First-principles data

| compound | space group | method | result |
|---|---|---|---|
| ScCrMn | Amm2 | r2SCAN | ħω_p 1.04 eV; RMS Fermi velocity 0.99 ×10⁵ m/s; ρλ 48.7 ×10⁻¹⁶ Ω m²; minimum plasma frequency 1.01 eV; ω$_p$,max 1.11 eV; resistivity × MFP along the best axis 46.7 ×10⁻¹⁶ Ω m² |
| Mg$_4$GaSi$_3$ | Pmm2 | r2SCAN | ħω_p 4.72 eV; RMS Fermi velocity 7.05 ×10⁵ m/s; ρλ 16.8 ×10⁻¹⁶ Ω m²; minimum plasma frequency 3.88 eV; ω$_p$,max 5.71 eV; resistivity × MFP along the best axis 12.9 ×10⁻¹⁶ Ω m² |
| V$_4$MnRh$_5$ | P4/mmm | r2SCAN | ħω_p 4.49 eV; RMS Fermi velocity 3.61 ×10⁵ m/s; ρλ 9.59 ×10⁻¹⁶ Ω m²; minimum plasma frequency 3.67 eV; ω$_p$,max 4.85 eV; resistivity × MFP along the best axis 8.47 ×10⁻¹⁶ Ω m² |
| AgAuIn$_2$O$_4$ | P$\bar{6}$m2 | r2SCAN | ħω_p 0.33 eV; RMS Fermi velocity 1.92 ×10⁵ m/s; minimum plasma frequency 0.30 eV; ω$_p$,max 0.35 eV; resistivity × MFP along the best axis 858 ×10⁻¹⁶ Ω m² |